Compound	Case	Theory	Remark	Result
a 3-atom Rh cluster on α-cristobalite SiO2(101) with 4.9 single silanols per nm²	lowest form found, unreacted with the surface	r2SCAN+rVV10	this method missed its lab check; rests on an intact structure that is metastable against reacting with the surface	energy per atom relative to the bulk metal 3.31 eV; binding energy per atom against free atoms (positive if bound) 2.48 eV
amorphous InGaZnO4 of low density (5.24 g/cm³)	O atom (bonded to 1 In, 1 Ga and 1 Zn; 2.92 Å from the defect) at an O vacancy holding two H (charge 0; as two H on metals; the missing O was bonded to 1 In, 1 Ga and 1 Zn; nearest metals Ga at 1.7 Å, Zn at 1.8 Å, In at 2.7 Å, Zn at 2.8 Å and In at 3.5 Å)	DFT (r2SCAN)	such values missed their lab check; a learned potential made the glass	quadrupole coupling C_Q of ¹⁷O 4.75 MHz; field-gradient asymmetry η 0.65
silicon (Si)	substitutional Mg atom (Mg$_\text{Si}$), charge 0, spin 1, about C3v symmetry, nucleus: Si with 4 Si at 2.35 to 2.36 Å, 3.69 Å from the atom with the most spin, mean of 6 alike	DD-PBE0 on HSE06 geometries	the isotropic part lacks core polarization	isotropic ²⁹Si hyperfine coupling a -6.40 MHz; axial ²⁹Si hyperfine coupling b (A∥ = a + 2b) -2.29 MHz
freestanding HfO$_{2}$ membrane with (011) faces and 8 cation layers, derived from the polar oIII polymorph (Pca2_1)	polar c axis, 1 O replaced by N on the positive surface and as many H⁺ adsorbed on the negative surface per 37 Å² cell	r2SCAN+rVV10	not checked against measurements; sensitive to the arrangement of H; the k-mesh can miss a band edge	ionisation energy (polarization's positive face) 5.90 eV; ionisation energy (polarization's negative face) 5.61 eV; electron affinity (polarization's positive face) 1.87 eV; electron affinity (polarization's negative face) 1.57 eV; calculated band gap (counting any surface states) 4.0 eV
Ru(0001)-(1×1)-H with H in all fcc hollows	surface Ru atom (bonded to 4 H and 9 Ru; 0.1 Å above the adsorbate-free surface's top heavy atom) beside adsorbed atomic H, at a coverage of 0.99/nm²	r2SCAN on r2SCAN+rVV10 geometries	-	Bader charge of Ru (ground state) 0.18 e; Bader charge of Ru (with the core hole, counting its charge) -0.17 e